Simulation summary

Formula	Space group	System	Functional	Remark	Highest phonon wavenumber at q = 0 (without LO–TO splitting) [cm-1]	experimental value
AuMoNb2	Fm-3m	-	DFT (PBEsol)	without LO-TO splitting	202	-
Ga3SbNAs3	Amm2	on the lattice of Ga3AlNAs3	r2SCAN meta-GGA	without LO-TO splitting	536	-
3R graphite (C)	-	P = 4 GPa	rev-vdW-DF2	without LO-TO splitting	1566	C (diamond, Fd-3m) at ambient pressure: highest zone-centre phonon = 1332 cm⁻¹ (single crystal, Raman)
BeO	F-43m	-	HSE06 hybrid DFT	without LO-TO splitting	730	BeO (bromellite, P63mc): highest zone-centre phonon = 1097 cm⁻¹ (Raman)
CsI2	C2/m	shear strain of +4.5% between the [010] and [100] directions	DFT (PBEsol)	without LO-TO splitting	160	-
AgBC4N4	P-43m	-3% uniaxial strain along [001]	DFT (PBEsol)	without LO-TO splitting	2270	-
AuTa	Cmme	P = 5 GPa	r2SCAN meta-GGA	without LO-TO splitting	193	-
TaIr5	Cmmm	+0.75% biaxial strain in the (001) plane	DFT (PBEsol)	without LO-TO splitting	203	-